Calculated properties

At the DFT (LDA) level, ordered In$_{0.2}$Al$_{0.8}$N(100) surface (space group No. 82) (thickness t = 10.6 Å) shows an ionization energy of 6.10 eV.
According to DFT-PBEsol, Cs$_2$Cd$_2$SnTe$_4$(010) surface (space group No. 12) (thickness t = 7.0 Å) has an ionization energy of 3.11 eV.